crystal, space group, case, method, result
VTaCSe₂, No. 156, under biaxial strain of -0.75% in the (112̄0) plane, rVV10, density of states within about 0.2 eV of the Fermi energy 0.241 states/eV per atom; energy relative to the unstrained structure 1.022 meV/atom; average in-plane stress (tensile positive) -1.313 GPa
CsIn₂, No. 74, -, HSEsol+SOC, density of states within about 0.2 eV of the Fermi energy 0.682 states/eV per atom
Ta2W, I4/mmm, -, DFT-r2SCAN, density of states within about 0.2 eV of the Fermi energy 0.892 states/eV per atom; average Fermi velocity 5.442 10⁵ m/s
In₃AlN₃P, No. 156, -, r²SCAN+rVV10, density of states within about 0.2 eV of the Fermi energy 0.087 states/eV per atom